Calculated properties

tetragonal lanthanum copper oxysulfide (#129), temperature: 300, carriers: holes, doping: 19 | DFT (r2SCAN) | holes' deformation potential 2.1 eV | electronic permittivity, as AMSET was given it 6.7 | static permittivity, as AMSET was given it 20.8 | polar phonon's effective energy 39 meV | longitudinal modulus, as AMSET was given it 148 GPa